compound & system & theory & remark & result \\
\hline
Si-C bond-breaking step in wet etching of low-k SiCOH (modeled by the SiF$_{3}$-CH$_{3}$ cluster) by aqueous OH⁻ & 3 further explicit waters, etchant at 1 mol/L, associative path & DLPNO-CCSD(T)/CBS//B3LYP-D4 plus ωB97M-V/SMD solvation & this method missed its lab check; the change with temperature is unreliable & log10 of the Eyring rate constant per bond (s⁻¹) at 80 °C and 1 M etchant -9.3 \\
aqueous cleavage of the Si-H bond of Si(AsH2)(SiH3)(OH)-H (a cluster model of silicon with arsenic) by OH⁻ & 3 further explicit waters, etchant at 1 mol/L, associative path & LC-ωPBE-D3(BJ)/SMD//B3LYP-D4 & this method missed its lab check; the change with temperature is unreliable & log10 of the Eyring rate constant per bond (s⁻¹) at 80 °C and 1 M etchant 3.5 \\
cleavage of the Si–N bond in the silicon nitride model cluster Si(NH$_{2}$)$_{2}$(OH)-NHSiH$_{3}$ by aqueous HF$_{2}$⁻ in the presence of NH$_{4}$⁺ & 3 further explicit waters, etchant at 1 mol/L, its parts already together, associative path & LC-ωPBE-D3(BJ)/SMD//B3LYP-D4 & this method missed its lab check; the change with temperature is unreliable; probably overstates the barrier, as another protonated group would leave first; ωB97M-V's Si-N barriers are far below those from measured etch rates & log₁₀(k$_{TST}$/s⁻¹) per bond (80 °C, [preassociated etchant] = 1 M) 6.4 \\
Si–N bond-breaking reaction between HF and Si(NH$_{2}$)$_{2}$-NH in the Si3N4 model ring Si(NH$_{2}$)$_{2}$NH(SiH$_{2}$NH)$_{2}$ under aqueous conditions & 3 further explicit waters, etchant at 1 mol/L, associative path & LC-ωPBE-D3(BJ)/SMD//B3LYP-D4 & this method missed its lab check; the change with temperature is unreliable; probably overstates the barrier, as another protonated group would leave first; ωB97M-V's Si-N barriers are far below those from measured etch rates & log10 of the Eyring rate constant per bond (s⁻¹) at 80 °C and 1 M etchant 6.9 \\
silicon nitride wet-etch step in which water, aided by H$_{3}$PO$_{4}$, cleaves the Si-N bond of the model cluster Si(NHSiH$_{3}$)(NH$_{2}$)$_{2}$-NH$_{2}$ in aqueous solution & 3 further explicit waters, etchant at 1 mol/L, associative path & PBE0-D3(BJ)/SMD//B3LYP-D4 & this method missed its lab check; the change with temperature is unreliable; ωB97M-V's Si-N barriers are far below those from measured etch rates & log10 of the Eyring rate constant per bond (s⁻¹) at 80 °C and 1 M etchant 8.3; log10 of the Eyring rate constant per bond (s⁻¹) at 160 °C and 1 M etchant 8.8 \\
reaction in which H$_{2}$O$_{2}$ keeps its own O–O bond while splitting the Zr–O bond of Zr(OH)$_{3}$–OSi(OH)$_{3}$ (a cluster model of zirconium silicate) in water & 3 further explicit waters, etchant at 1 mol/L, a path on which the metal first binds the new group & ωB97M-V/C-PCM//B3LYP-D4 & this method missed its lab check; the change with temperature is unreliable; the metal has fewer neighbors than in many solids, so may react far more easily than its film; the metal may hold too few waters; ωB97M-V's barriers on metals are below measured ones; forms with a further bridge, which can be much lower, were left out & log10 of the Eyring rate constant per bond (s⁻¹) at 80 °C and 1 M etchant 4.2 \\
breaking of the silicon-silicon bond in Si(SiH$_{3}$)$_{3}$-SiH$_{3}$ (a molecular model of silicon) by HF under aqueous conditions & 3 further explicit waters, etchant at 1 mol/L, associative path & LC-ωPBE-D3(BJ)/SMD//B3LYP-D4 & this method missed its lab check; the change with temperature is unreliable & log10 of the Eyring rate constant per bond (s⁻¹) at 80 °C and 1 M etchant -11.7 \\
solution-phase oxidation by ClO⁻ of the Si–Si linkage in Si(OH)$_{3}$–SiH$_{3}$ (a cluster mimicking silicon, with water as solvent) & 3 further explicit waters, etchant at 1 mol/L, one-step oxidation & r²SCAN-D4/SMD//B3LYP-D4 & this method missed its lab check; the change with temperature is unreliable & log10 of the Eyring rate constant per bond (s⁻¹) at 80 °C and 1 M etchant 6.8 \\
HF$_{2}$⁻ attack on a Zr(OH)$_{2}$F-OZr(OH)$_{3}$ cluster representing ZrO$_{2}$ with Zr–O bond rupture in aqueous medium & 3 further explicit waters, etchant at 1 mol/L, a path on which the metal first binds the new group & r²SCAN-D4/SMD//B3LYP-D4 & this method missed its lab check; the change with temperature is unreliable; the metal has fewer neighbors than in many solids, so may react far more easily than its film; the metal may hold too few waters; ωB97M-V's barriers on metals are below measured ones; forms with a further bridge, which can be much lower, were left out & log10 of the Eyring rate constant per bond (s⁻¹) at 80 °C and 1 M etchant 5.0 \\
NH$_{3}$-promoted Si–C hydrolysis in water of Si(OH)$_{3}$-CH$_{3}$ (a cluster model of low-k organosilicate glass) & 3 further explicit waters, etchant at 1 mol/L, associative path & LC-ωPBE-D3(BJ)/SMD//B3LYP-D4 & this method missed its lab check; the change with temperature is unreliable & log10 of the Eyring rate constant per bond (s⁻¹) at 80 °C and 1 M etchant -14.3 \\
rupture by HF in an aqueous medium of the silicon-silicon bond in the Si(SiH$_{3}$)(SnH$_{3}$)(OH)-SiH$_{3}$ cluster used to model SiGeSn & 3 further explicit waters, etchant at 1 mol/L, associative path & r²SCAN-D4/SMD//B3LYP-D4 & this method missed its lab check; the change with temperature is unreliable; a structure keeps a stray imaginary mode & log10 of the Eyring rate constant per bond (s⁻¹) at 80 °C and 1 M etchant -2.9 \\
reaction of HCl with Ge(OH)F$_{2}$–OGe(OH)$_{3}$ (model compound for GeO$_{2}$) that cleaves the Ge–O linkage in aqueous solution & 3 further explicit waters, etchant at 1 mol/L, its parts already together, associative path & PBE0-D3(BJ)/SMD//B3LYP-D4 & this method missed its lab check; the change with temperature is unreliable & log₁₀(k$_{TST}$/s⁻¹) per bond (80 °C, [preassociated etchant] = 1 M) 8.2 \\